orthorhombic Sc<sub>2</sub>CoPdGa<sub>4</sub> (space group Amm2) by r2SCAN -> average volume per atom 16 Å^3/atom
tetragonal Hf<sub>2</sub>TiPd<sub>4</sub>Sb<sub>4</sub> (space group I-42m) by r2SCAN shifted to the HSE06 gap -> theoretical onset–gap separation (E<sub>onset</sub> − E<sub>gap</sub>) 0.53 eV, direct optical absorption onset E<sub>onset</sub> at 10 μm⁻¹ 1.61 eV, direct-transition absorption coefficient α(589 nm) 52 per μm, limiting efficiency of a 0.5-micrometre-thick solar cell based on the direct absorption spectrum 18.2 %
orthorhombic Bi<sub>2</sub>NpO<sub>6</sub> (space group Pnnm) by HSE06 -> theoretical smallest valence-to-conduction band separation at the same k-point 3.05 eV
monoclinic Ni<sub>8</sub>Ge<sub>2</sub>As (space group C2/m) by r2SCAN -> electric field gradient (EFG) V<sub>zz</sub> at germanium nuclei 4.36 ×10²¹ V/m², EFG asymmetry parameter η at the Ge site 0.11, magnitude of the Ge quadrupole coupling constant 20.6 MHz, highest nuclear quadrupole resonance frequency of germanium 3.44 MHz, electric field gradient (EFG) V<sub>zz</sub> at arsenic nuclei -5.96 ×10²¹ V/m², EFG asymmetry parameter η at the As site 0.24
Na3Mg2OsO6 (space group C2/m) by r2SCAN -> nearest-neighbour Os–O distance 1.99 Å, nearest-neighbour Mg–O distance 2.10 Å, nearest-neighbour Na–O distance 2.33 Å
tetragonal Ti<sub>2</sub>AuZn (space group P4/mmm) by r2SCAN -> shear elastic modulus 59.2 GPa, modulus of elasticity 155 GPa, transverse contraction ratio 0.31, crystal density 9.23 g/cm^3, bulk modulus 134 GPa, universal elastic anisotropy (A<sub>U</sub>) 1.3
monoclinic Ba<sub>6</sub>Pd<sub>2</sub>As (space group C2/m) by r2SCAN+rVV10 (remark: metallic, and in good metals electrons carry most of the heat) -> bulk-to-shear modulus ratio 2.83, longitudinal wave speed c<sub>L</sub> 2.09 km s⁻¹, shear sound velocity 1.03 km s⁻¹, mean sound speed 1.15 km s⁻¹, Debye temperature T<sub>D</sub> 94 K, minimum lattice thermal conductivity κ<sub>min</sub> 0.17 W/m-K
orthorhombic NaIn<sub>2</sub>I<sub>3</sub> (space group Immm) by r2SCAN+rVV10 -> average volume per atom 38 Å^3/atom